First-principles data

Compound & Space group & Case & Theory & Shortest N-Zr interatomic distance [Å] & Distance from N to the nearest ideal Zr lattice site [Å] \\
\hline
zirconium (Zr) & No. 194 & N at an interstitial site, most stable site, N next to 6 Zr & r²SCAN & 2.25 & 2.27 \\